{"compound": "Al1 Bi16 Pt15 Yb16", "space_group": "#217", "method": "DFT-PBEsol", "remark": "doubtful: two programs disagree under PBEsol", "density of states N(E) averaged over approximately EF ± 0.4 eV [states/eV per atom]": 5.349}
{"compound": "HfTa2WSi2", "space_group": "Fmm2", "method": "r²SCAN+SOC", "density of states N(E) averaged over approximately EF ± 0.4 eV [states/eV per atom]": 0.525}
{"compound": "ordered Rb0.2K0.8F", "system": "(110) film, about 11 Å thick ({321} on the underlying cubic axes), with Tl for the outermost K", "method": "HISS", "theoretical band gap [eV]": 6.30}
{"compound": "In1 Li2 Mg1(110) surface", "space_group": "#225", "system": "14.1 Å film", "method": "rMS-RPBEl", "remark": "doubtful: it includes the strain energy of another functional's geometry", "surface energy σ [J m-2]": 0.67}
{"compound": "Al2 Rh1 Ru3 Ti2", "space_group": "#25", "system": "neutral Ti-on-Ru antisite defect (next to 2 Al and 6 Ti), 32-atom cell", "method": "r²SCAN-L", "density of states N(E) averaged over approximately EF ± 0.4 eV [states/eV per atom]": 0.416}
{"compound": "Al3 As6 B1 Ga2", "space_group": "#8", "system": "neutral B vacancy, 72-atom cell", "method": "DFT-r2SCAN", "average outward breathing displacement of the defect's nearest neighbours [Å]": 0.167, "maximum host-atom displacement [Å]": 0.411}
{"compound": "ordered Hf0.25Zr0.75N", "space_group": "#187", "system": "neutral Zr vacancy (site 1 of 2), 32-atom cell", "method": "DFT-HSE06", "density of states N(E) averaged over approximately EF ± 0.4 eV [states/eV per atom]": 0.213}
{"compound": "Bi1 Ga2 In6(010) surface", "space_group": "#12", "system": "4.7 Å film", "method": "DFT-PBEsol", "remark": "doubtful", "density of states N(E) averaged over approximately EF ± 0.2 eV [states/eV per atom]": 0.357}